Within r²SCAN+rVV10 shifted to the HSE06 gap, Ba2OAtF [C2/m] is found to have a photon energy at which the direct absorption coefficient reaches 1 μm⁻¹ of 4.25 eV, a calculated offset of the absorption onset above the band gap of 0.21 eV, a photon energy at which the direct absorption coefficient reaches 10 μm⁻¹ of 5.06 eV, a direct absorption coefficient at 589 nm of 0.00 per μm and a theoretical maximum power conversion efficiency of a 0.5 μm thick solar cell from direct absorption of 0.0 %.